First-principles data

Q: What does DFT (r2SCAN) give for Ti<sub>5</sub>NbCo<sub>4</sub> [P4/mmm]?
A: The density of states at the Fermi level is 0.66 per eV per atom.

Task: estimate the DFT (r2SCAN) result for CaZn<sub>3</sub>Ga [I4mm].
Answer: shear elastic modulus 29.7 GPa, Young's modulus 77.3 GPa, Poisson's ratio 0.30, density 5.45 g/cm3, bulk modulus of elasticity 64.4 GPa and Ranganathan–Ostoja-Starzewski anisotropy index 0.33

Task: estimate the r²SCAN+rVV10 result for Ag<sub>3</sub>TaTe<sub>4</sub> [P-43m].
Answer: electron effective mass m* 1.10 m_0

Q: What does r²SCAN+U give for Ba<sub>2</sub>CrO<sub>4</sub> [P2<sub>1</sub>/m]?
A: The conduction-band density-of-states effective mass is 4.9 m_0, the N<sub>C</sub> (300 K) is 2.7e+20 cm⁻³, the separation between the lowest conduction band and the next one of the same spin is 0.16 eV, the hole effective mass m<sub>h</sub>* is 10 m_0, the hole DOS effective mass is 9.6 m_0 and the N<sub>v</sub> at room temperature is 7.5e+20 cm⁻³.

Task: estimate the DFT (r2SCAN) result for Pd<sub>3</sub>Cu<sub>2</sub>Ga [Cmmm].
Answer: Im ε<sub>inter</sub> at ħω = 0.5 eV 49, Im ε<sub>inter</sub> at ħω = 0.75 eV 24, Im ε<sub>inter</sub> at ħω = 1 eV 22, Im ε<sub>inter</sub> at ħω = 1.25 eV 23, Im ε<sub>inter</sub> at ħω = 1.5 eV 21 and Im ε<sub>inter</sub> at ħω = 2 eV 17

Q: What does r²SCAN shifted to the HSE06 gap give for RbNaZn<sub>3</sub>O<sub>4</sub> [Cm]?
A: The optical absorption edge at 1 μm⁻¹ (direct transitions only) is 2.98 eV, the theoretical E<sub>onset</sub> − E<sub>g</sub> is 0.05 eV, the optical absorption edge at 10 μm⁻¹ (direct transitions only) is 3.88 eV, the α<sub>direct</sub> at λ = 589 nm is 0.00 per μm and the photovoltaic efficiency limit of a 0.5 μm film from direct optical transitions is 4.8 %.

Task: estimate the DFT (r2SCAN) result for Mg<sub>4</sub>Cu<sub>3</sub>Ag [P4/mmm].
Answer: ρλ along the worst axis 9.72 ×10⁻¹⁶ Ω m²

Task: estimate the r²SCAN+rVV10 result for Pb<sub>7</sub>SnTe<sub>8</sub> [Fm-3m].
Answer: elastic stiffness C11 126 GPa, elastic stiffness C12 4.6 GPa and elastic stiffness C44 15.7 GPa

Q: What does DFT (r2SCAN) give for TiCu<sub>4</sub>Al [Cmmm]?
A: The average partial charge on titanium by Bader partitioning is 1.38 e, the average partial charge on copper by Bader partitioning is -0.72 e and the average partial charge on aluminum by Bader partitioning is 1.51 e.

Q: What does DFT (r2SCAN) give for TiMnCoGe [F-43m]?
A: The energy above the ground-state hull is 172 meV/atom, the cohesive energy is 4.45 eV atom⁻¹ and the density is 8.11 g/cm3.

Q: What does DFT (r2SCAN) give for K<sub>2</sub>CdPt<sub>2</sub>O<sub>6</sub> [C2/m]?
A: The shear elastic modulus is 39.3 GPa, the Young's modulus is 102 GPa, the Poisson's ratio is 0.30, the density is 6.98 g/cm3, the bulk modulus of elasticity is 81.4 GPa and the Ranganathan–Ostoja-Starzewski anisotropy index is 1.5.

Q: What does r²SCAN+rVV10 give for SrCa<sub>2</sub>PuSe<sub>4</sub> [P2/m]?
A: The total magnetic moment per atom is 0.74 μ_B/atom.

Task: estimate the DFT (r2SCAN) result for Ag<sub>2</sub>Ga<sub>3</sub>Al<sub>4</sub> [C2/m].
Answer: ratio of absorption cross-section to particle volume for a small sphere suspended in water at wavelengths of 400 to 700 nm 5.3 μm²/μm³ and ratio of absorption cross-section to particle volume for a small sphere suspended in water at wavelengths of 700 to 1350 nm 1.2 μm²/μm³

Q: What does DFT (r2SCAN) give for Li<sub>5</sub>AgS<sub>3</sub> [C2/c]?
A: The cell volume per atom is 16.2 Å3/atom.

Q: What does r²SCAN+rVV10 give for Cs<sub>4</sub>ZnP<sub>2</sub> [R-3m]?
A: The cell volume per atom is 41.8 Å3/atom.

Q: What does DFT (r2SCAN) give for Zr3MoMn8 [P1]?
A: The first-neighbor distance r(Mn–Mn) is 2.47 Å, the nearest-neighbour Mo–Mn distance is 2.83 Å and the nearest-neighbour Zr–Mn distance is 2.88 Å.